Computed values

We ran GGA-PBEsol on tetragonal Sc₂Pr₂CaO₇ (I4/mmm) and found that its N(E) within ~0.4 eV of EF is 0.938 states/eV per atom, its spin polarisation near the Fermi level is 99.92 % and its maximum spin magnetic moment on a single atom is 1.886 Bohr magnetons. When tetragonal AlGa₄Ir (I4/mcm) (biaxially strained by -3.6% in the (001) plane) is calculated with r²SCAN (remark: doubtful: the average over energy may be far from the value at the Fermi level itself, and can even change the other way), the N(E) within ~0.4 eV of EF is 0.358 states/eV per atom. When BaNb5O8 (P4/m) (+1.5% biaxial strain in the (001) plane) is calculated with GGA-PBEsol, the N(E) within ~0.4 eV of EF is 0.201 states/eV per atom, the strain energy Es is 7.098 meV per atom and the average in-plane stress (σxx + σyy)/2 (tensile > 0) is 5.707 GPa. When GaFe (P4/mmm) (on the lattice of PtFe) is calculated with r²SCAN, the N(E) within ~0.4 eV of EF is 0.771 states/eV per atom and the maximum spin magnetic moment on a single atom is 2.397 Bohr magnetons.